Computed values

Compound; Space group; Case; Method; Remark; Result
beta-Ga2O3; C2/m; Cl–Li defect pair (ClO–LiGa), global-minimum configuration found for each charge state; hybrid DFT (HSE06); "the supercell may bias an open shell's anisotropy; not checked against measurements"; "change in defect formation energy at -1.5% volumetric strain under hydrostatic deformation, charge state 0 155 meV; change in defect formation energy at +1.5% volumetric strain under hydrostatic deformation, charge state 0 -157 meV; E_form(ε_biax = -2%) − E_form(ε_biax = 0), (001) plane, q = 0 303 meV; E_form(ε_biax = +2%) − E_form(ε_biax = 0), (001) plane, q = 0 -345 meV; ΔE^f (q = 0, σ ∥ [100], ε = -1%) 44 meV; ΔE^f (q = 0, σ ∥ [100], ε = +1%) -47 meV"
gas-phase reaction CCl2 → CCl + Cl; -; -; a collision-limit estimate on PBE0-D3(BJ); not checked against measurements; "log10(k∞,max/s⁻¹) at 200 °C -19.8; log10(k∞,max/s⁻¹) at 300 °C -13.5; log10(k∞,max/s⁻¹) at 400 °C -9.0"
amorphous InGaZnO4 cooled from the melt at 3 K/ps; -; "Ga atom (bonded to 4 O; 3.67 Å from the defect) at interstitial H (charge +1; as a hydroxyl; nearest metals In at 2.5 Å, In at 2.7 Å, In at 2.7 Å, Zn at 2.7 Å and Ga at 2.7 Å)"; DFT (r2SCAN); "not checked against measurements; a learned potential made the glass; without the cell's charged background, about 0.2 eV higher per unit of positive charge; with the core hole its sign may differ"; "initial-state Ga 1s core-level binding energy shift relative to the Ga average in the defect-free film 0.34 eV; initial-state Ga 1s core-level binding energy shift relative to the same atom in the defect-free structure 0.05 eV"
bare NiAl(110); -; Ti atom (bonded to 4 F, and to Ni of the surface) of intact adsorbed TiF4, coverage 1.08 per nm²; r²SCAN+rVV10; -; "d_min(Ti–F) 1.77 Å; d_max(Ti–F) 2.00 Å; bond length between adsorbate Ti and surface Ni 2.24 Å; height z (z = 0 at the top heavy atom of the adsorbate-free surface) 2.0 Å"